PBEsol gives ScNbO4 [C2/m] ((001) biaxial strain, ε = +1.6%) a lowest zone-centre optic mode frequency (negative when imaginary) of 38.18 1/cm.